Computed values

1. SrAlSn [P63/mmc]: DFT-PBEsol lowest optical phonon at the zone centre (negative if imaginary) 44.02 cm⁻¹
2. trigonal Se [P3_121, #152]: rVV10 lowest optical phonon at the zone centre (negative if imaginary) 113.6 cm⁻¹
3. beta-NaS: DFT-PBE lowest optical phonon at the zone centre (negative if imaginary) 66.79 cm⁻¹
4. TiBa2O4 [I4/mmm, #139], same cell size and shape as Ba2HfO4: DFT-PBE lowest optical phonon at the zone centre (negative if imaginary) -280.4 cm⁻¹, mean electronic relative permittivity 5.048
5. GaLuO3 [P6_3/mmc, #194]: MACE-MPA-0+D3(BJ) (machine-learned potential) lowest optical phonon at the zone centre (negative if imaginary) 74.62 cm⁻¹
6. Sb2Te3 [R-3m, #166], biaxially strained by +1% in the (0001) plane, cell otherwise fixed: PET-MAD-S 1.6+D3(BJ) (machine-learned potential) lowest optical phonon at the zone centre (negative if imaginary) 50.64 cm⁻¹
7. Ge3Hf3N8 [R3, #146]: PET-OMAD-S (machine-learned potential) lowest optical phonon at the zone centre (negative if imaginary) 57.74 cm⁻¹
8. CaPbSe2 [P4/mmm]: DFT-PBE lowest optical phonon at the zone centre (negative if imaginary) 48.06 cm⁻¹
9. rock-salt LiCl, uniaxial strain ∥ [111]: -1%: DFT-r2SCAN (remark: doubtful) lowest optical phonon at the zone centre (negative if imaginary) 209.5 cm⁻¹
10. ReMoP2 [P-3m1, #164]: DFT-PBE lowest optical phonon at the zone centre (negative if imaginary) 84.38 cm⁻¹
11. R8 Si [R-3, #148], uniaxial strain ∥ [0001]: +0.5%: DFT-PBE lowest optical phonon at the zone centre (negative if imaginary) 130.0 cm⁻¹
12. ordered CaCl0.4Br1.6 [P4/n, #85]: PET-OMAD-S (machine-learned potential) lowest optical phonon at the zone centre (negative if imaginary) 35.54 cm⁻¹
13. zinc-blende GaN [F-43m, #216], biaxially strained by +2.4% in the (001) plane, cell otherwise fixed: DFT-PBEsol lowest optical phonon at the zone centre (negative if imaginary) 493.5 cm⁻¹, mean electronic relative permittivity 6.307 [expt.: unstrained GaN (zinc blende, F-43m): electronic permittivity 5.35 (single crystal, 300 K)]
14. HgZn3S4 [Pm], +3% biaxial strain in the (010) plane, other dimensions held: DFT-PBEsol lowest optical phonon at the zone centre (negative if imaginary) 37.04 cm⁻¹
15. NiO, two-dimensional structure, -1% in-plane biaxial strain: PET-OMat-S (machine-learned potential) lowest optical phonon at the zone centre (negative if imaginary) 251.4 cm⁻¹
16. Al4NiPt2Co [Pm, #6]: SevenNet-l3i5 (machine-learned potential) lowest optical phonon at the zone centre (negative if imaginary) 83.77 cm⁻¹
17. wurtzite AlSb [P6_3mc, #186], (11-20) plane strained biaxially by +0.5%: DFT-PBE lowest optical phonon at the zone centre (negative if imaginary) 48.01 cm⁻¹
18. L12 Ni3Ge, P = 8 GPa: DFT-PBE lowest optical phonon at the zone centre (negative if imaginary) 174.9 cm⁻¹
19. Pb2SnI6 [P-3m1], +3% biaxial strain in the (0001) plane, other dimensions held: rVV10 lowest optical phonon at the zone centre (negative if imaginary) 11.86 cm⁻¹
20. Ba3SrTaNbS9 [P3m1]: MACE-MPA-0 (machine-learned potential) lowest optical phonon at the zone centre (negative if imaginary) -87.21 cm⁻¹
21. NiRuZr2Si2 [R-3m, #166]: PET-OMat-S (machine-learned potential) lowest optical phonon at the zone centre (negative if imaginary) 119.0 cm⁻¹
22. La10Ge3Si3 [P-62m]: MACE-MPA-0 (machine-learned potential) lowest optical phonon at the zone centre (negative if imaginary) -54.09 cm⁻¹
23. wurtzite ZnSe [P63mc]: DFT-PBEsol lowest optical phonon at the zone centre (negative if imaginary) 53.27 cm⁻¹
24. ordered InP0.5As0.5 [P3m1, #156], uniaxial strain ∥ [0001]: -1%: DFT-PBEsol lowest optical phonon at the zone centre (negative if imaginary) 42.89 cm⁻¹